First-principles data

1. Pd3Nb2Se8 (Pbam), biaxially strained by +2% in the (001) plane: PET-MAD-S 1.6 (machine-learned potential) V/N 24.6 A^3/atom